Simulation summary

At the HSE06 + Boltzmann transport with a constant relaxation time level, cubic YPb3 in Pm-3m (DFT-r2SCAN optimised crystal structure) (remark: the same calculation in r2SCAN missed its lab check on Hall coefficients for a constant mean free path) shows an ordinary weak-field Hall coefficient at 295 K (negative if electron-like) of 0.666 ×10⁻¹⁰ m³/C. According to r²SCAN + Boltzmann transport with a constant mean free path, HfNi4As2 in P42/mnm (r2SCAN structure) (remark: this method missed its lab check) has an ordinary weak-field Hall coefficient at 295 K (negative if electron-like) (field along a) of 0.783 ×10⁻¹⁰ m³/C, an ordinary weak-field Hall coefficient at 295 K (negative if electron-like) (field along c) of -0.014 ×10⁻¹⁰ m³/C and an ordinary weak-field Hall coefficient at 295 K (negative if electron-like) (averaged over directions) of 0.517 ×10⁻¹⁰ m³/C. According to LAK + Boltzmann transport with a constant relaxation time, Sc3RhC4 in Immm (r2SCAN structure, axes a < b < c) (remark: the same calculation in r2SCAN missed its lab check on Hall coefficients for a constant mean free path; the lattice has imaginary phonons at 295 K in one or more functionals; a component's sign depends on the scattering that is assumed; so anisotropic that a polycrystal's value can lie far from the mean) has an ordinary weak-field Hall coefficient at 295 K (negative if electron-like) (field along a) of 0.302 ×10⁻¹⁰ m³/C, an ordinary weak-field Hall coefficient at 295 K (negative if electron-like) (field along b) of 5.47 ×10⁻¹⁰ m³/C, an ordinary weak-field Hall coefficient at 295 K (negative if electron-like) (field along c) of 3.15 ×10⁻¹⁰ m³/C and an ordinary weak-field Hall coefficient at 295 K (negative if electron-like) (averaged over directions) of 2.98 ×10⁻¹⁰ m³/C. At the LAK + Boltzmann transport with a constant relaxation time level, Y3Os8B6 in Fmmm (r2SCAN structure, axes a < b < c) (remark: the same calculation in r2SCAN missed its lab check on Hall coefficients for a constant mean free path) shows an ordinary weak-field Hall coefficient at 295 K (negative if electron-like) (field along a) of 3.99 ×10⁻¹⁰ m³/C, an ordinary weak-field Hall coefficient at 295 K (negative if electron-like) (field along b) of 8.08 ×10⁻¹⁰ m³/C, an ordinary weak-field Hall coefficient at 295 K (negative if electron-like) (field along c) of -3.26 ×10⁻¹⁰ m³/C and an ordinary weak-field Hall coefficient at 295 K (negative if electron-like) (averaged over directions) of 2.94 ×10⁻¹⁰ m³/C. According to LAK + Boltzmann transport with a constant relaxation time, hcp Sr in P63/mmc (r2SCAN structure) (remark: the same calculation in r2SCAN missed its lab check on Hall coefficients for a constant mean free path) has an ordinary weak-field Hall coefficient at 295 K (negative if electron-like) (field along a) of 0.081 ×10⁻¹⁰ m³/C, an ordinary weak-field Hall coefficient at 295 K (negative if electron-like) (field along c) of 13.2 ×10⁻¹⁰ m³/C and an ordinary weak-field Hall coefficient at 295 K (negative if electron-like) (averaged over directions) of 4.45 ×10⁻¹⁰ m³/C. At the r²SCAN + Boltzmann transport with a constant relaxation time level, skutterudite-type NiP3 (DFT-r2SCAN optimised crystal structure) (remark: this method missed its lab check on Hall coefficients for a constant mean free path) shows an ordinary weak-field Hall coefficient at 295 K (negative if electron-like) of 1.67 ×10⁻¹⁰ m³/C. According to r²SCAN with spin–orbit coupling + Boltzmann transport with a constant relaxation time, hexagonal PbNbS2 in P6_3/mmc (DFT-r2SCAN optimised crystal structure) (remark: the same calculation in r2SCAN missed its lab check on Hall coefficients for a constant mean free path; so anisotropic that a polycrystal's value can lie far from the mean) has an ordinary weak-field Hall coefficient at 295 K (negative if electron-like) (field along a) of 2.53 ×10⁻¹⁰ m³/C, an ordinary weak-field Hall coefficient at 295 K (negative if electron-like) (field along c) of 1.20 ×10⁻¹⁰ m³/C and an ordinary weak-field Hall coefficient at 295 K (negative if electron-like) (averaged over directions) of 2.09 ×10⁻¹⁰ m³/C. At the r²SCAN with spin–orbit coupling + Boltzmann transport with a constant mean free path level, ullmannite-type PdSbSe (DFT-r2SCAN optimised crystal structure) (remark: the same calculation in r2SCAN missed its lab check; the mean Hall coefficient's sign depends on the scattering that is assumed) shows an ordinary weak-field Hall coefficient at 295 K (negative if electron-like) of 4.70 ×10⁻¹⁰ m³/C. According to HSE06 + Boltzmann transport with a constant relaxation time, cubic Ta3Ni2Si in Fd-3m (DFT-r2SCAN optimised crystal structure) (remark: the same calculation in r2SCAN missed its lab check on Hall coefficients for a constant mean free path; the mean Hall coefficient's sign depends on the scattering that is assumed) has an ordinary weak-field Hall coefficient at 295 K (negative if electron-like) of 8.28 ×10⁻¹⁰ m³/C. According to LAK + Boltzmann transport with a constant relaxation time, CsK2 in P63/mmc (r2SCAN structure) (remark: the same calculation in r2SCAN missed its lab check on Hall coefficients for a constant mean free path) has an ordinary weak-field Hall coefficient at 295 K (negative if electron-like) (field along a) of -10.3 ×10⁻¹⁰ m³/C, an ordinary weak-field Hall coefficient at 295 K (negative if electron-like) (field along c) of -4.69 ×10⁻¹⁰ m³/C and an ordinary weak-field Hall coefficient at 295 K (negative if electron-like) (averaged over directions) of -8.44 ×10⁻¹⁰ m³/C. According to r²SCAN with spin–orbit coupling + Boltzmann transport with a constant mean free path, orthorhombic Sc2Pt in Pnma (r²SCAN geometry, b < a < c setting) (remark: the same calculation in r2SCAN missed its lab check; so anisotropic that a polycrystal's value can lie far from the mean) has an ordinary weak-field Hall coefficient at 295 K (negative if electron-like) (field along a) of -4.63 ×10⁻¹⁰ m³/C, an ordinary weak-field Hall coefficient at 295 K (negative if electron-like) (field along b) of -6.46 ×10⁻¹⁰ m³/C, an ordinary weak-field Hall coefficient at 295 K (negative if electron-like) (field along c) of 5.46 ×10⁻¹⁰ m³/C and an ordinary weak-field Hall coefficient at 295 K (negative if electron-like) (averaged over directions) of -1.88 ×10⁻¹⁰ m³/C. At the r²SCAN + Boltzmann transport with a constant mean free path level, orthorhombic YPdGe in Imm2 (r²SCAN geometry, a < c < b setting) (remark: this method missed its lab check; so anisotropic that a polycrystal's value can lie far from the mean) shows an ordinary weak-field Hall coefficient at 295 K (negative if electron-like) (field along a) of 1.20 ×10⁻¹⁰ m³/C, an ordinary weak-field Hall coefficient at 295 K (negative if electron-like) (field along b) of 6.85 ×10⁻¹⁰ m³/C, an ordinary weak-field Hall coefficient at 295 K (negative if electron-like) (field along c) of 6.82 ×10⁻¹⁰ m³/C and an ordinary weak-field Hall coefficient at 295 K (negative if electron-like) (averaged over directions) of 4.96 ×10⁻¹⁰ m³/C. According to PBEsol + Boltzmann transport with a constant relaxation time, orthorhombic CaRh2B2 in Fddd (relaxed using the r2SCAN functional, a the shortest axis and c the longest) (remark: the same calculation in r2SCAN missed its lab check on Hall coefficients for a constant mean free path) has an ordinary weak-field Hall coefficient at 295 K (negative if electron-like) (field along a) of 15.2 ×10⁻¹⁰ m³/C, an ordinary weak-field Hall coefficient at 295 K (negative if electron-like) (field along b) of 3.03 ×10⁻¹⁰ m³/C, an ordinary weak-field Hall coefficient at 295 K (negative if electron-like) (field along c) of -7.09 ×10⁻¹⁰ m³/C and an ordinary weak-field Hall coefficient at 295 K (negative if electron-like) (averaged over directions) of 3.73 ×10⁻¹⁰ m³/C. At the r²SCAN with spin–orbit coupling + Boltzmann transport with a constant mean free path level, Cu2Mo3Se4 in P-1 (r2SCAN structure, axes a < b < c) (remark: the same calculation in r2SCAN missed its lab check; the mean Hall coefficient's sign depends on the scattering that is assumed; so anisotropic that a polycrystal's value can lie far from the mean) shows an ordinary weak-field Hall coefficient at 295 K (negative if electron-like) (averaged over directions) of 8.48 ×10⁻¹⁰ m³/C. At the LAK + Boltzmann transport with a constant mean free path level, L10 TiGa (DFT-r2SCAN optimised crystal structure) (remark: the same calculation in r2SCAN missed its lab check) shows an ordinary weak-field Hall coefficient at 295 K (negative if electron-like) (field along a) of -0.281 ×10⁻¹⁰ m³/C, an ordinary weak-field Hall coefficient at 295 K (negative if electron-like) (field along c) of -0.189 ×10⁻¹⁰ m³/C and an ordinary weak-field Hall coefficient at 295 K (negative if electron-like) (averaged over directions) of -0.250 ×10⁻¹⁰ m³/C. At the HSE06 + Boltzmann transport with a constant mean free path level, orthorhombic Hf3Cu4Si4 in Immm (relaxed using the r2SCAN functional, a the shortest axis and c the longest) (remark: the same calculation in r2SCAN missed its lab check) shows an ordinary weak-field Hall coefficient at 295 K (negative if electron-like) (field along a) of -1.06 ×10⁻¹⁰ m³/C, an ordinary weak-field Hall coefficient at 295 K (negative if electron-like) (field along b) of 2.40 ×10⁻¹⁰ m³/C, an ordinary weak-field Hall coefficient at 295 K (negative if electron-like) (field along c) of 6.00 ×10⁻¹⁰ m³/C and an ordinary weak-field Hall coefficient at 295 K (negative if electron-like) (averaged over directions) of 2.44 ×10⁻¹⁰ m³/C. According to LAK + Boltzmann transport with a constant mean free path, tetragonal NbRu (DFT-r2SCAN optimised crystal structure) (remark: the same calculation in r2SCAN missed its lab check; the lattice has imaginary phonons at 295 K in one or more functionals; the mean Hall coefficient's sign depends on the scattering that is assumed) has an ordinary weak-field Hall coefficient at 295 K (negative if electron-like) (field along a) of -0.425 ×10⁻¹⁰ m³/C, an ordinary weak-field Hall coefficient at 295 K (negative if electron-like) (field along c) of -0.613 ×10⁻¹⁰ m³/C and an ordinary weak-field Hall coefficient at 295 K (negative if electron-like) (averaged over directions) of -0.488 ×10⁻¹⁰ m³/C. At the r²SCAN + Boltzmann transport with electron-phonon scattering level, MoSi2-type Ti2Zn in I4/mmm (remark: this method missed its lab check on Hall coefficients for a constant mean free path) shows an ordinary weak-field Hall coefficient at 295 K (negative if electron-like) (field along a) of -1.47 ×10⁻¹⁰ m³/C, an ordinary weak-field Hall coefficient at 295 K (negative if electron-like) (field along c) of -0.502 ×10⁻¹⁰ m³/C, an ordinary weak-field Hall coefficient at 295 K (negative if electron-like) (averaged over directions) of -1.15 ×10⁻¹⁰ m³/C and a phonon-limited Hall mobility at 295 K (from the means over directions) of 2.3 cm²/(V s). According to HSE06 + Boltzmann transport with a constant mean free path, hexagonal BaZnPb in P6_3/mmc (DFT-r2SCAN optimised crystal structure) (remark: the same calculation in r2SCAN missed its lab check; its Fermi surface is small, so slight doping could change this greatly; a component's sign depends on the scattering that is assumed; so anisotropic that a polycrystal's value can lie far from the mean) has an ordinary weak-field Hall coefficient at 295 K (negative if electron-like) (field along a) of -68.7 ×10⁻¹⁰ m³/C, an ordinary weak-field Hall coefficient at 295 K (negative if electron-like) (field along c) of -69.0 ×10⁻¹⁰ m³/C and an ordinary weak-field Hall coefficient at 295 K (negative if electron-like) (averaged over directions) of -68.8 ×10⁻¹⁰ m³/C. At the HSE06 + Boltzmann transport with a constant mean free path level, CaCu5 in P6/mmm (r2SCAN structure) (remark: the same calculation in r2SCAN missed its lab check) shows an ordinary weak-field Hall coefficient at 295 K (negative if electron-like) (field along a) of -1.06 ×10⁻¹⁰ m³/C, an ordinary weak-field Hall coefficient at 295 K (negative if electron-like) (field along c) of -2.50 ×10⁻¹⁰ m³/C and an ordinary weak-field Hall coefficient at 295 K (negative if electron-like) (averaged over directions) of -1.54 ×10⁻¹⁰ m³/C. According to HSE06 + Boltzmann transport with a constant mean free path, Al3Ir in P63/mmc (r2SCAN structure) (remark: the same calculation in r2SCAN missed its lab check; a component's sign depends on the scattering that is assumed) has an ordinary weak-field Hall coefficient at 295 K (negative if electron-like) (field along a) of -2.64 ×10⁻¹⁰ m³/C, an ordinary weak-field Hall coefficient at 295 K (negative if electron-like) (field along c) of 10.1 ×10⁻¹⁰ m³/C and an ordinary weak-field Hall coefficient at 295 K (negative if electron-like) (averaged over directions) of 1.61 ×10⁻¹⁰ m³/C. At the r²SCAN with spin–orbit coupling + Boltzmann transport with a constant relaxation time level, hexagonal LiAuSn in P6_3/mmc (DFT-r2SCAN optimised crystal structure) (remark: the same calculation in r2SCAN missed its lab check on Hall coefficients for a constant mean free path) shows an ordinary weak-field Hall coefficient at 295 K (negative if electron-like) (field along a) of 1.27 ×10⁻¹⁰ m³/C, an ordinary weak-field Hall coefficient at 295 K (negative if electron-like) (field along c) of 6.18 ×10⁻¹⁰ m³/C and an ordinary weak-field Hall coefficient at 295 K (negative if electron-like) (averaged over directions) of 2.91 ×10⁻¹⁰ m³/C. At the LAK + Boltzmann transport with a constant mean free path level, monoclinic La3Ni4Ga2 in C2/m (r2SCAN-relaxed structure, b < c < a) (remark: the same calculation in r2SCAN missed its lab check) shows an ordinary weak-field Hall coefficient at 295 K (negative if electron-like) (averaged over directions) of 1.93 ×10⁻¹⁰ m³/C. According to PBEsol + Boltzmann transport with a constant mean free path, hexagonal RbAu4In6 in P-6m2 (DFT-r2SCAN optimised crystal structure) (remark: the same calculation in r2SCAN missed its lab check) has an ordinary weak-field Hall coefficient at 295 K (negative if electron-like) (field along a) of 1.31 ×10⁻¹⁰ m³/C, an ordinary weak-field Hall coefficient at 295 K (negative if electron-like) (field along c) of 7.83 ×10⁻¹⁰ m³/C and an ordinary weak-field Hall coefficient at 295 K (negative if electron-like) (averaged over directions) of 3.48 ×10⁻¹⁰ m³/C.